Computed values

According to r2SCAN, a (051) slab of Ho2Th in Immm has a work function of 3.4 eV. At the r2SCAN level, the (211) surface of NiIn5 in Pmma (no spin) shows a work function of 4.1 eV. At the r2SCAN level, a (116) slab of Ni7AlAs2 in I4/mmm (NSP calculation) shows a work function of 4.9 eV. At the PBEsol level, the (100) surface of RhCu8 in I4/mmm shows a work function of 4.7 eV. At the r2SCAN level, a (100) slab of CaCuBi in F-43m shows a work function of 3.4 eV. At the r2SCAN level, a (100) slab of Mn2RuAl3 in Pmma shows a work function of 4.7 eV. According to r2SCAN+rVV10, a (130) slab of Ho4InS2 in Cmcm has a work function of 3.3 eV. According to r2SCAN, the (123) surface of Ta6Mo5Fe in Immm has a work function of 4.6 eV. At the r2SCAN level, a (100) slab of Fe3Sn7 in Im-3m shows a work function of 4.4 eV. According to r2SCAN, a (110) slab of Th3B2C3 in P2/m has a work function of 2.5 eV. According to r2SCAN, a (10-10) slab of Sc3Sn in P63/mmc has a work function of 3.7 eV. According to r2SCAN, a (211) slab of A15 Nb3Ir has a work function of 4.0 eV. At the r2SCAN level, a (130) slab of GdCo2B6 in Immm shows a work function of 4.0 eV. According to r2SCAN, a (111) slab of LaSnBi in Cmcm has a work function of 3.7 eV. According to r2SCAN, the (11-1) surface of BaCuN in C2/c has a work function of 1.8 eV. According to r2SCAN, a (114) slab of FePd12Sn3 in P4/mmm has a work function of 4.8 eV. At the r2SCAN level, a (001) slab of Pr2Sm3Sn4 in P21/c shows a work function of 3.1 eV. At the r2SCAN level, a (110) slab of BaPtGe in P213 shows a work function of 2.2 eV. At the r2SCAN level, a (20-1) slab of Sc2CuSi2 in C2/m shows a work function of 3.2 eV. According to r2SCAN, a (010) slab of TmCoGa3 in Pnma has a work function of 4.1 eV. At the r2SCAN level, a (221) slab of V2IrB2 in Pnnm shows a work function of 4.9 eV. At the r2SCAN level, a (001) slab of Fe2Pt in I41/amd shows a work function of 4.6 eV. At the r2SCAN level, a (001) slab of Sr2CoO4 in I4/mmm shows a work function of 3.1 eV. According to r2SCAN, a (310) slab of Zr3TiO in Pm-3m has a work function of 3.2 eV.